Simulation summary

1. La3Si2N3O4 in No. 119, neutral interstitial Cu atom, cell size N_atoms = 60: DFT-r2SCAN computed widest band gap in the vicinity of the Fermi level 1.520 eV, computed energy separation between the highest filled and lowest empty states 0.000 eV
2. MnAuO3 in No. 11, neutral missing O atom (next to 1 Au and 2 Mn), cell size N_atoms = 30: r2SCAN+rVV10 (remark: not the ground state) computed widest band gap in the vicinity of the Fermi level 0.262 eV, computed energy separation between the highest filled and lowest empty states 0.262 eV
3. α-Ga2O3 in No. 167, Pt atom occupying a Ga lattice site, 1/16 substitution: DFT-HSE06 computed widest band gap in the vicinity of the Fermi level 2.321 eV, computed energy separation between the highest filled and lowest empty states 1.524 eV, net spin magnetic moment per cell 1 μB, maximum local spin moment 0.605 μB; vs lab value: undoped Ga2O3 (α, corundum, R-3c): band gap 5.1 eV
4. wurtzite-derived Zn3MoN4, W atom occupying a Mo lattice site, 1/4 substitution: optB88-vdW computed widest band gap in the vicinity of the Fermi level 2.219 eV, computed energy separation between the highest filled and lowest empty states 2.219 eV